Simulation summary

crystal & space group & functional & remark & theoretical bandgap energy [eV] & lab value \\
\hline
LiErW₂O₈ & P2/c, No. 13 & hybrid DFT (HSE06) & 4f levels left out & 5.08 & - \\
ordered ZrI₁.₅Cl₁.₅ & Amm2, No. 38 & r²SCAN+rVV10 & - & 0.28 & - \\
Be₈Cd₈Si₁₆As₃₁P & P1, No. 1 & r²SCANh & - & 1.93 & - \\
CaPbTe₂ & R3̄m, No. 166 & optB86b-vdW & - & 1.48 & - \\
Magnéli phase V₅O₉ & - & hybrid DFT (HSE06) & - & 1.47 & band gap = 0.2 eV \\
ThZn₃Ga & I4mm, No. 107 & DFT (r2SCAN) & - & 0.00 & - \\
B₆P & R3̄m, No. 166 & hybrid DFT (HSE06) & - & 3.21 & band gap = 3.3 eV (boron carbide type, 300 K, indirect, E perpendicular to c, optical absorption) \\
ordered Mg₀.₈Cd₀.₂Se & Cmc2₁, No. 36 & hybrid DFT (HSE06) & - & 3.20 & - \\
ilmenite-type KSbO₃ & - & hybrid DFT (HSE06) & - & 4.68 & - \\
Na₃Sr₃GaSb₄ & P6₃mc, No. 186 & hybrid DFT (HSE06) & - & 0.83 & - \\
CsBF₄ & Pnma, No. 62 & r²SCAN+rVV10 & - & 8.76 & - \\
In₃BiTe & P2₁/m, No. 11 & hybrid DFT (HSE06) & - & 0.00 & - \\
perovskite ZnGeO₃ & Pnma, No. 62 & evGW0 & - & 4.75 & - \\
Ag2NiF4 & P21/c & DFT (r2SCAN) & - & 1.05 & - \\
LiY18Cu5Si6S42 & R3 & r²SCANh & - & 2.78 & - \\
YNb₂O₅N & P1, No. 1 & hybrid DFT (HSE06) & - & 3.75 & - \\